DFT results

V_O near the orthorhombic Hf0.5Zr0.5O2(100)/amorphous Al2O3 interface (0.0 Å into the amorphous Al2O3 from interface 1, total charge 0, reaction: among the atoms of the O vacancy + H2, a step that breaks Al-H and Al-H and forms Zr-H and Hf-H) was studied in RPBE (remark: one path at one site in one model; a more direct path may be much lower; a higher saddle may be missing; more than one step, with one saddle converged; not checked against measurements), where its ETS − E(site⁰) − E(H2, gas) equals 0.38 eV.

(cyclopentadienyl)tris(dimethylamido)hafnium adsorbed on a full inhibitor layer of butylphosphonic acid (bound by BuPO3H2 + OH* → PC4H10O3* + H2O; 3.4 per nm²), less one molecule per cell, on a-SiO2 (4.1 OH/nm²) (supercell area of 1.45 nm²) was studied in transition-state theory on HSE06-D3(BJ)//r²SCAN+rVV10 (remark: not checked against measurements; one patch of a glass that a learned potential made; the slab has a lower form; with estimated vibrations), where its kB T² d ln k_des/dT for molecular desorption at 250 °C equals 0.98 eV, its log10(k_des/s⁻¹) for molecular desorption at 150 °C equals 7.4, its log10(k_des/s⁻¹) for molecular desorption at 250 °C equals 9.7 and its log10(k_des/s⁻¹) for molecular desorption at 350 °C equals 11.2.